Calculated properties

Si dangling bond (backed by two O and one Si) with added SH near the interface of SiO2 on Si(001) (model 2), 0.9 Å from interface 1 on the amorphous SiO2 side / HISS (remark: one site in one model; the defect moves or rebonds away from this site; the site was built around H, so may be tight; a lower structure may be missing; its depth differs with its charge; not checked against measurements) / E_b(SH) relative to the isolated SH radical, E_b > 0 if bound, E_F = E_V of Si 1.45 eV / binding energy of SH relative to the free radical (positive = bound), Fermi energy at the Si gap centre 2.16 eV / energy released on binding a free SH radical, Fermi level at the conduction band minimum of Si 2.86 eV